Calculated properties

crystal  case  method  remark  shortest bond length Si-N [Å]  longest bond length Si-N [Å]  bond length Si-O (to the adsorbate) [Å]
β-Si3N4(10-10) with 4.5 NH2 and 4.5 NH per nm²  surface Si atom (bonded to 3 N, and to O of the adsorbate; 1.7 Å below the adsorbate-free surface's top heavy atom) beside reacted O2 (split into O (on Si) and H2NO (with NH2 from the slab, with no bond to the surface)), coverage 0.76 per nm²  r²SCAN+rVV10  other products may be lower  1.73  1.74  1.62